Computed values

Within r2SCAN+rVV10, a T-phase (P4mm) PbTiO$_3$ (001) layer between two grounded Pt (001) contacts (16 cation planes thick, ending in TiO2 below and PbO above, fcc Pt strained to fit the film, abrupt single-domain model, polarized toward the top interface, planes counted from the interface that the polarization points away from) (remark: not checked against measurements) is found to have an out-of-plane component of the cation–anion relative polar displacement for cation layer 7 of 0.35 angstrom, an out-of-plane component of the cation–anion relative polar displacement for cation layer 8 of 0.48 angstrom, an out-of-plane component of the cation–anion relative polar displacement for cation layer 9 of 0.35 angstrom, an out-of-plane component of the cation–anion relative polar displacement for cation layer 10 of 0.48 angstrom, an out-of-plane component of the cation–anion relative polar displacement for cation layer 11 of 0.35 angstrom and an out-of-plane component of the cation–anion relative polar displacement for cation layer 12 of 0.48 angstrom.
a shorted capacitor of wurtzite Al0.75Sc0.25N (0001) between B-ended ZrB2(0001) electrodes (8 cation planes thick, ordered alloy with zigzag chains of the rarer cation, AlB2-type ZrB2 strained to fit the film, abrupt single-domain model, planes counted from the interface that the polarization points away from) was studied in r2SCAN+rVV10 (remark: not checked against measurements), where its out-of-plane component of the cation–anion relative polar displacement for cation layer 7 equals 0.57 angstrom and its out-of-plane component of the cation–anion relative polar displacement for cation layer 8 equals 0.59 angstrom.
Within r2SCAN+rVV10, a shorted capacitor of wurtzite AlN (0001) between Pt(111) electrodes (8 cation planes thick, fcc Pt strained to fit the film, abrupt single-domain model, planes counted from the interface that the polarization points away from) (remark: not checked against measurements; an electrode reconstructed) is found to have an out-of-plane component of the cation–anion relative polar displacement for cation layer 7 of 0.59 angstrom and an out-of-plane component of the cation–anion relative polar displacement for cation layer 8 of 0.63 angstrom.